Simulation summary

Task: estimate the DFT-PBEsol result for Na$_{5}$Rb$_{6}$CsO$_{12}$ (Pmm2) (remark: doubtful: the cell and its end members may not have kept one structure).
Answer: ΔE$_{mix}$ vs. Pmmn CsRbO$_{2}$ and Pmmn RbNaO$_{2}$ 20.55 meV/atom

Q: What does DFT-PBEsol give for NaRb$_{6}$Cs$_{5}$O$_{12}$ (Pmm2) (remark: doubtful: the cell and its end members may not have kept one structure)?
A: The ΔE$_{mix}$ vs. Pmmn CsRbO$_{2}$ and Pmmn RbNaO$_{2}$ is 14.54 meV/atom.